Crystal & Case & Functional & Remark & min E$_{seg}$ vs. substitutional solute in bulk WSi$_{2}$ (E$_{seg}$ < 0: segregation favored) [eV] \\
\hline
Al-for-Si substitution at the (211) twin boundary in C11b WSi$_{2}$ & area per solute atom of 0.85 nm² & RPBE & not checked against measurements & -0.52 \\